Calculated properties

With hybrid DFT (HSE06), we obtain for the (010) facet of barium zinc oxide BaZnO$_2$ [Pna2$_1$, No. 33] (slab thickness = 11.0 Å) a calculated VBM–CBM gap of 3.44 eV.
Calculations on Ti6Mo2Al3Co [Cmmm] with DFT (r2SCAN) yield a calculated VBM–CBM gap of 0.00 eV.
With HSEsol, we obtain for intermetallic Ca$_6$Cu$_2$PdAu$_3$ [Cmmm, No. 65] a calculated VBM–CBM gap of 0.00 eV.
Calculations on the zirconium platinum nickel germanide Zr$_3$Pt$_2$NiGe$_3$ [Imm2, No. 44] with hybrid DFT (HSE06) yield a calculated VBM–CBM gap of 1.11 eV.